Simulation summary

optB86b-vdW predicts that the D022 Ga<sub>3</sub>Nb (100) surface (9.4-Å-thick slab) has a calculated E<sub>gap</sub> of 0.0 eV.
r2SCAN+rVV10 gives the neutral O interstitial (O<sub>i</sub>) in Fe<sub>2</sub>Li<sub>2</sub>CS [P4mm, No. 99] (periodic cell with 24 atoms) an average DOS within approximately ±0.4 eV of the Fermi level of 0.409 states/eV per atom.